First-principles data

With DFT (LDA), we obtain for LaRu2P2 (space group I4/mmm) (remark: doubtful: it includes the strain energy of another functional's geometry) an E_f of -1.07 eV atom⁻¹.
With SevenNet-0 (machine-learned potential), we obtain for Al₆SbAs₄P (space group Cm) an E_f of -0.45 eV atom⁻¹.
Calculations on ordered Zr₀.₅Ti₀.₅SSe (space group Pm) with PBE+D3(BJ) yield an E_f of -1.38 eV atom⁻¹.
Calculations on Cs2AgBiBr6 (space group P4/mmm) with DFT (PBEsol) yield an E_f of -1.21 eV atom⁻¹.
With rSCAN, we obtain for ordered Cd₀.₇₅Zn₀.₂₅Se₀.₅Te₀.₅ (space group Cm) (remark: doubtful: it includes the strain energy of another functional's geometry) an E_f of -0.63 eV atom⁻¹.
Calculations on Mg3Zn2O5 (space group R-3m) with SevenNet-l3i5 (machine-learned potential) yield an E_f of -2.14 eV atom⁻¹.
With DFT (PBEsol), we obtain for CoNiSi₂ (space group Pmm2) an E_f of -0.56 eV atom⁻¹.
With DFT (PBEsol), we obtain for Ti3Nb3Al2C4 (space group P-3m1) an E_f of -0.77 eV atom⁻¹.
With PET-OMat-S (machine-learned potential), we obtain for Li3Cd (space group Fm-3m) an E_f of -0.19 eV atom⁻¹.
Calculations on GdCo₄Ni (space group Cmmm) with MACE-MPA-0 (machine-learned potential) yield an E_f of -0.12 eV atom⁻¹.
With SevenNet-0 (machine-learned potential), we obtain for wurtzite cadmium monoxide (space group P6₃mc) an E_f of -1.03 eV atom⁻¹. When CdO (monteponite, Fm-3m) is measured, the formation enthalpy is -61.7 kcal/mol (298 K).
Calculations on ZrSn₂PtSe₈ (space group P2/m) with DFT (PBEsol) (remark: doubtful: it includes the strain energy of another functional's geometry) yield an E_f of -0.56 eV atom⁻¹.
Calculations on ordered SrAl₀.₂₅Ga₀.₇₅Ge (space group P6̄m2) with DFT (PBEsol) yield an E_f of -0.55 eV atom⁻¹.
With r²SCAN+rVV10, we obtain for In₂GaAsP₂ (space group Cc) an E_f of -0.39 eV atom⁻¹.
With rVV10, we obtain for ordered Sn₀.₅Ge₀.₅Bi₂Te₄ (space group C2/m) an E_f of -0.22 eV atom⁻¹.
Calculations on B₂CTe (space group R3m) with rVV10 yield an E_f of 0.78 eV atom⁻¹.